DFT results

At the r²SCAN level, a free-standing 1.22 nm diameter [0001] nanowire of Ru (space group P63/mmc) (37 atoms per repeat, 300 K, current along the wire) (remark: not checked against measurements; magnetic here, unlike the bulk, perhaps spuriously; functionals differ widely on its moments; the k-mesh may miscount a channel) shows a G_ball of 9.80 G₀, a ballistic conductance per unit cross-sectional area of 0.646 ×10¹⁵ S/m², a ballistic G/A as a fraction of the bulk value of 0.385, a bulk-normalized conductivity (CRTA, same τ as bulk) of 0.105 and a majority-spin fraction of the ballistic conductance of 56 %.
At the LDA level, wurtzite AlN with Zn on 4.17% of the cation sites and Ti on 4.17% of the cation sites (stress-free, one quasi-random Al44Zn2Ti2N48 cell, single domain) (remark: not checked against measurements) shows a 33 component of the piezoelectric stress tensor e of 1.69 C m⁻², a 31 component of the piezoelectric stress tensor e of -0.64 C m⁻², a 15 component of the piezoelectric stress tensor e of -0.33 C m⁻² and an effective piezoelectric stress coefficient e31,f of a clamped film of -1.22 C m⁻².
At the harmonic transition-state theory on r2SCAN+rVV10//rev-vdW-DF2 level, Ta((CH3)3CNH2)(NH2)* → Ta(NH2)* + (CH3)3CNH2* on the N-terminated ε-TaN(10-11) surface (remark: the same calculation in rev-vdW-DF2 missed its lab check on barriers) shows a log10 of the forward rate coefficient in s⁻¹ at 200 °C of 0.5, a log10 of the forward rate coefficient in s⁻¹ at 300 °C of 2.8, a log10 of the forward rate coefficient in s⁻¹ at 400 °C of 4.3 and a log10 of the reverse rate constant in s⁻¹ at 300 °C, per site at unit coverages of 0.8.
At the GGA-PBEsol level, monoclinic (P21/c) HfO2 with Al on 12.5% of the cation sites and compensating vacancies on 3.12% of the O sites (clamped to the polar phase's (111) plane at -2% biaxial strain, in its own lowest orientation, one quasi-random Hf28Al4O62 cell) (remark: not checked against measurements) shows a mean static relative permittivity at constant strain of 19.3, a low-frequency clamped dielectric constant normal to the film, long axis at about 55° and twofold axis at about 55° to the normal, normal within its acute angle of 18.9, a mean electronic dielectric constant of 4.74, a smallest eigenvalue of the static εr tensor at zero strain change of 14.5, an intermediate principal value of the clamped static dielectric tensor of 19.6 and a largest principal static dielectric constant at fixed strain of 23.8.
At the r2SCAN+rVV10 level, SiMe3(OMe) adsorbed on Si0.5Ge0.5(100)-(2×1), with one H on each dimer atom (coverage 0.82 per nm², intact) (remark: one random arrangement of the alloy) shows a surface deformation energy of 0.02 eV, an adsorbate strain energy (distortion/interaction analysis) of 0.01 eV, an interaction energy of the strained adsorbate and surface in the distortion/interaction analysis of -0.41 eV and a nonlocal dispersion component of E_ads of -0.31 eV.
According to rev-vdW-DF2, the surface reaction CHC(CF)O_ads → CHC(C)O_ads + F_ads on single-crystal Cu(111) (remark: this method missed its lab check) has an Ea from the adsorbed reactant of 0.92 eV.
At the r²SCAN level, an O atom (bonded to 1 In, 1 Ga and 1 Zn; 3.92 Å from the defect) at an O vacancy holding one H (charge +1; as H on metal; the missing O was bonded to 2 Ga and 1 Zn; nearest metals Zn at 2.2 Å, Ga at 2.2 Å, Ga at 2.4 Å, Zn at 2.8 Å and Ga at 3.2 Å) in amorphous-phase InGaZnO4 (remark: not checked against measurements; a learned potential made the glass; without the cell's charged background, about 0.2 eV higher per unit of positive charge; with the core hole its sign may differ) shows an initial-state contribution to the O 1s binding energy shift from the average over O atoms in the defect-free film of -0.16 eV and a change in the atom's initial-state O 1s binding energy on introducing the defect of 0.22 eV.
At the r2SCAN+rVV10 level, the reaction B-C + H2 → B-H + H-C of one molecule with one B-C bond in SiBCN (amorphous, 8 at% H, model formula Si28B24N54C8H10) (at one 1.61 Å bond picked as typical, with the attacked B bonded to 2 N and 1 C, and the leaving C to 1 B and 3 Si at angles of 102°, 110° and 132° to the bond, at the transition state) (remark: the glass is a bond-switching model; other bonds change too) shows a magnitude of the imaginary frequency with all other glass atoms fixed of 1079 cm-1, a B···C separation of the attacked centre and the leaving atom of 2.00 Å, a B(attacked)–H(attacking, from the molecule) distance of 1.37 Å, a distance between the attacking H of the molecule and the transferred H of 0.98 Å and a distance of the transferred hydrogen atom from the leaving carbon atom of 1.54 Å.
At the HSE06 on r2SCAN+rVV10 geometries level, K2NiF4-type Ba2ZrO4 (remark: functionals give different space groups) shows a computed Eg of 4.6 eV.
At the r2SCAN+rVV10 on rescaled rev-vdW-DF2 geometries level, Pt substituting for one Si atom at a depth of 2.6 Å in Si-terminated RhSi(011) (MnP structure) (axes b < a < c) (remark: the same calculation in rev-vdW-DF2 missed its lab check on pure metals) shows a formation energy of substitutional Pt on the Si site (referenced to the elemental solids) of 3.03 eV and an energy of segregation from the corresponding site 4.2 Å deep to this site (negative if favorable) of -0.19 eV.
At the LAK on r2SCAN geometries level, a Zn atom (bonded to 4 O; 3.62 Å from the defect) at an O vacancy holding one H (charge -1; as H on metal; the missing O was bonded to 2 In, 1 Ga and 1 Zn; nearest metals In at 2.1 Å, Zn at 2.1 Å, Ga at 2.1 Å, In at 2.2 Å and Zn at 3.3 Å) in amorphous InGaZnO_x (In/Ga/Zn molar ratio 2/1/3) (remark: such values missed their lab check; a learned potential made the glass; metals trap two of the electrons, and in HSE06 such forms are almost never as stable as charge +1; includes a lasting rearrangement of the glass) shows a ⁶⁷Zn NQCC (C_Q) of -22.0 MHz.
According to r²SCAN, polar o-ZrO2 with 6.25% of the cations replaced by Y and 1.56% of the O sites left vacant as compensation ((111) film at +2% biaxial strain, one quasi-random Zr30Y2O63 cell) (remark: not checked against measurements) has a computed Eg (counting any defect levels) of 3.9 eV.
At the transition-state theory on r2SCAN+rVV10 level, the reaction ZnEt2 → ZnEt* + Et* (ZnEt2 = diethylzinc) at a full inhibitor layer of aniline (bound by aniline → C6H6N* + ½ H2; 2.6 per nm²), less one molecule per cell, on bare Mo(110) (1.54 nm² cell, gas at 10 Pa) (remark: not checked against measurements; from a constrained structure, not a true saddle; with estimated vibrations) shows an Arrhenius activation energy referenced to the adsorbed state at 250 °C of 0.25 eV, a log₁₀ of the Arrhenius prefactor for the surface reaction starting from the adsorbed state, in s⁻¹, at 250 °C of 13.2, a decadic logarithm of the rate coefficient in s⁻¹ for reaction out of the adsorbed state at 250 °C of 10.8, a base-10 logarithm of the reverse rate coefficient in s⁻¹ at 250 °C of 5.7 and a log10 of the reactive uptake coefficient at 250 °C of 0.0.
According to rev-vdW-DF2, subsurface interstitial H under the Si-terminated C54-TiSi2(111) surface (axes a < b < c, 1.5 H atoms/nm², most stable site up to 2.15 Å deep) (remark: this method missed its lab check on pure metals; the clean surface is partly reconstructed) has a ΔE_abs for ½ H2(g) → H(abs) (exothermic negative) of 0.42 eV and an energy referenced to hydrogen adsorbed on the surface of 0.70 eV.
According to RPBE ΔSCF on r2SCAN+rVV10 geometries, a Si atom (bonded to 2 F, and to Co and Si of the surface) of intact adsorbed SiF2 on bare CoSi2(111), ending in a Si-Co-Si trilayer (coverage 0.91 per nm²) (remark: its lab check passed, but had no case like this) has a Si 2p3/2 BE (vs. EF, one-point calibration to experiment) of 101.09 eV and a Si 2p3/2 core-level shift with respect to the substrate line of 1.60 eV.
According to r2SCAN+rVV10, the reaction O-H* + InMe3 → O-InMe2* + CH4 (first ligand exchange) on hydroxylated α-Al2O3(0001), with 15.3 bridging OH per nm² (1.37 nm² cell) (remark: not checked against measurements) has an energy of adsorption before reaction, with negative values for bound states of -1.29 eV, an energy of reaction between isolated reactants and isolated products of -1.57 eV, an overall reaction energy at the best site found, separated reactants to separated products of -1.67 eV, a reaction energy ΔE, separated reactants → adsorbed products (before desorption) of -1.77 eV and an energy required to desorb the gaseous product of 0.20 eV.
At the ωB97M-V//ωB97X-D3(BJ) level, gas-phase CFClI fragmenting into CFCl and atomic iodine (remark: not checked against measurements) shows a bond dissociation energy D_0 of 1.10 eV.
According to HSE06 on r2SCAN geometries, an O atom (bonded to 1 In, 1 Ga and 1 Zn; 2.80 Å from the defect) at interstitial H (charge -1; as H on metal; nearest metals Zn at 1.7 Å, In at 2.0 Å, Ga at 2.5 Å, Zn at 3.0 Å and In at 3.1 Å) in amorphous InGaZnO_x (In/Ga/Zn molar ratio 4/2/3) (remark: such values missed their lab check; a learned potential made the glass; usually not the lowest form at this charge; includes a lasting rearrangement of the glass) has a C_Q(¹⁷O) of 4.07 MHz.
At the RPBE//r2SCAN+rVV10 level, the etch step *Hf + *OH + HI(g) → *Hf-I + H2O(g) (HI turning OH into H2O) on hydroxylated monoclinic HfO2(-111), with 2.3 terminal OH, 2.3 bridging OH and 2.3 H2O per nm² (1.31 nm² cell) (remark: not checked against measurements; no saddle was found) shows a max_(i<j) (Ej − Ei) along the reaction path, including desorption of 0.36 eV.
According to PBEsol ΔSCF on r2SCAN+rVV10 geometries, an S atom (bonded to 2 H, and to Si of the surface) of intact adsorbed H2S on dried a-SiO2 with strained, exposed Si atoms and 1.4 free OH groups per nm² (coverage 0.69 per nm²) (remark: its lab check passed, but had no case like this; one small patch, and a learned potential made the glass; the surface is metastable, as it has a lower form) has a S 2p3/2 BE (vs. E_vac of the adsorbate-free surface, one-point calibration to experiment) of 171.61 eV.
At the PBEsol + Boltzmann transport with a constant mean free path level, TaRuSi (space group Ima2) (r2SCAN structure, axes c < a < b) (remark: the same calculation in r2SCAN missed its lab check; so anisotropic that a polycrystal's value can lie far from the mean) shows a Hall carrier concentration nH at 295 K (from the magnitude of the mean RH) of 0.702 ×10²² cm⁻³ and a Hall mobility per nm of mean free path at 295 K of 3.53 cm²/(V s).
According to r2SCAN on HSE06 geometries, O on C's site next to a vacancy of C in 3C-SiC (space group F-43m) (3C polytype, charge +1, spin 1/2, about Cs symmetry) has an integrated spin density summed over all C sites of 0.37 electrons, an integrated spin density summed over all O sites of 0.00 electrons and an integrated spin density summed over all Si sites of 0.64 electrons.
At the r2SCAN-D4//ωB97X-D3(BJ) level, gaseous HfCpF (name: (cyclopentadienyl)fluorohafnium) (remark: not checked against measurements; not a one-electron transition, so may not be a spectrum's first strong band) shows a vertical ionisation energy (VIE) of 6.86 eV.
According to GGA-PBEsol, Al migration by the vacancy mechanism in zinc-blende GaAs (space group F-43m) (path: the lowest for long-range travel, on Ga's site, paired with a vacancy of Ga, charge -3) (remark: a rival form or path lies close; the same calculation in r2SCAN missed its lab check) has a lowest eigenvalue of the saddle-point elastic dipole tensor relative to the orientation-averaged ground state (positive for lattice expansion) of -3.1 eV, an intermediate principal value of the saddle-point elastic dipole tensor relative to the orientation-averaged ground state (positive = expansive) of 0.3 eV and a max. principal value of the migration dipole tensor, transition state minus orientational average of the ground state (> 0 for expansion) of 4.7 eV.
According to r2SCAN+rVV10//rev-vdW-DF2, SiHBr2 adsorbed on the Si-terminated (112) surface of tetragonal WSi2 (remark: the same calculation in rev-vdW-DF2 missed its lab check; some starts fell apart, so it may be short-lived) has a formation energy referenced to gas-phase HBr, SiH4 and H2 of -2.85 eV.
According to r²SCAN, polar orthorhombic (Pca21) HfO2 with V on 6.25% of the cation sites and N on 3.12% of the anion sites (stress-free, one quasi-random Hf30V2O62N2 cell, uniform polarization reversal with the polar and spacer layers swapping roles) (remark: the same calculation in r2SCAN+rVV10 missed its lab check; real films switch at far lower fields) has an intrinsic switching field from the maximum slope of the energy path, forward of 14.2 MV/cm and an intrinsic coercive field from the maximum slope of the switching path, backward of 13.8 MV/cm.
According to GGA-PBEsol, a single Cu adatom on bare rutile TiO2(110) (remark: the same calculation in r2SCAN+rVV10 missed its lab check on barriers; depends on the slab's thickness) has a minimum activation energy for surface diffusion by hopping of 0.497 eV and a hopping diffusion barrier along the second easiest direction of 1.350 eV.
At the ωB97M-V//ωB97X-D3(BJ) level, an intermediate of the gas-phase ligand exchange Cu(Me-amd) + AlCl3 → CuCl + Al(Me-amd)Cl2 (singlet, with both the old and the new bonds; Me-amd: N,N'-dimethylacetamidinate) (remark: not checked against measurements) shows a relative enthalpy at 298 K (vs. separated reactants) of -298.0 kJ mol⁻¹.
At the optB88-vdW on rev-vdW-DF2 geometries level, an ordered monolayer of the thiol C10H5F17S (R-SH → RS* + ½ H2, R = 1H,1H,2H,2H-perfluorodecyl) on clean W(110) (3.54 molecules per nm², 1 per cell) (remark: not checked against measurements) shows a ΔE_rxn per molecule (vs uncoated surface + gas, negative if favourable) of -3.45 eV.
According to ωB97M-V/C-PCM//B3LYP-D4, P–O hydrolysis of PO(OH)2-OPO(OH)2 (PSG cluster model) in pure water (3 further explicit waters, in pure water, direct path with no adduct) (remark: this method missed its lab check) has a largest free energy barrier at 25 °C measured from the reactants or any preceding minimum of 108.9 kJ mol⁻¹ and a lg(k/s⁻¹) per bond from Eyring theory in pure H2O at 25 °C of -6.3.
According to GGA-PBEsol, substitutional Cl (Cl_Ta) in the off-centre configuration in Al3Ta (tantalum trialuminide) (space group I4/mmm) (D022 structure) (remark: not checked against measurements) has a defect formation energy relative to the lowest-energy Cl site at the Al-rich limit where a native defect becomes spontaneous of 0.00 eV, a defect formation energy relative to the lowest-energy Cl site at the Ta-rich limit where a native defect becomes spontaneous of 0.31 eV and a formation energy above that of the most favorable Cl site, for chemical potentials at the middle of their allowed range of 0.00 eV.
At the LAK on r2SCAN geometries level, a Ga atom (with a share of the trapped electrons; neighbours O at 1.96, 1.98, 2.01 and 2.16 Å; nearest metal Ga at 2.49 Å; 2.76 Å from the defect) at interstitial H (charge -1; as a hydroxyl; nearest metals Ga at 2.6 Å, Ga at 2.6 Å, Ga at 2.8 Å, Ga at 2.8 Å and Ga at 2.9 Å) in amorphous-phase Ga2O3 (remark: such values missed their lab check; a learned potential made the glass; metals trap two of the electrons, and in HSE06 such forms are almost never as stable as charge +1) shows a ⁷¹Ga quadrupolar coupling constant C_Q of -13.2 MHz and an asymmetry ηQ of the quadrupole coupling tensor of 0.40.